DFT results

LDA run on wurtzite AlN alloyed with Mg and Zr at 8.33% and 8.33% of the cation sites, respectively, (0001) thin film under 0% biaxial strain, one quasirandom Al40Mg4Zr4N48 supercell (remark: not checked against measurements) finished: lattice constant a = 3.158 Å, lattice constant c = 4.965 Å
LDA run on Lu- and Nb-codoped o-ZrO2 (Pca2₁), Lu at 12.5% and Nb at 12.5% of the cation sublattice, unstressed, disorder represented by a single Zr24Lu4Nb4O64 quasirandom cell (remark: not checked against measurements) finished: lattice constant a = 5.211 Å, lattice constant b = 5.012 Å, lattice constant c = 5.032 Å
PBEsol run on perovskite (SrTiO3)_4 containing 1 substitutional Hf at Ti positions, P1 film in (001) orientation, strained +2% along both in-plane directions, a ≤ b in the pseudocubic basis (remark: not checked against measurements; for one orientation of the dopants) finished: lattice constant a = 4.021 Å, lattice constant b = 4.021 Å, lattice constant c = 3.887 Å, volume per formula unit = 62.83 Å³, mean bond angle at the anions that join octahedra = 164.6 degrees
PBEsol run on B20 rhodium monosilicide finished: lattice constant a = 4.673 Å; vs observed: a = 4.685 Å (FeSi type)
PBEsol run on Pca2₁ Hf0.5Zr0.5O2 with 6.25% Gd on cation sites, compensated by vacancies on 1.56% of O sites, (001) thin film under -1% biaxial strain, one quasirandom Hf15Zr15Gd2O63 supercell (remark: not checked against measurements) finished: lattice constant a = 5.207 Å, lattice constant b = 5.002 Å, lattice constant c = 5.123 Å
r²SCAN+rVV10 run on polar orthorhombic (Pca21) Hf0.5Zr0.5O2 with Ce on 6.25% of the cation sites, (001) film at +3% biaxial strain, one quasi-random Hf15Zr15Ce2O64 cell (remark: not checked against measurements) finished: lattice constant a = 5.428 Å, lattice constant b = 5.219 Å, lattice constant c = 5.008 Å
PBEsol run on Pca2₁ HfO2 with 3.12% Ca on cation sites, compensated by vacancies on 1.56% of O sites, (001) thin film under +1% biaxial strain, one quasirandom Hf31CaO63 supercell (remark: not checked against measurements) finished: lattice constant a = 5.285 Å, lattice constant b = 5.071 Å, lattice constant c = 5.030 Å
r²SCAN run on wurtzite Ga0.75Sc0.25N doped with 33.3% Al on the cation sites, unstressed, disorder represented by a single Ga20Al16Sc12N48 quasirandom cell finished: lattice constant a = 3.251 Å, lattice constant c = 5.122 Å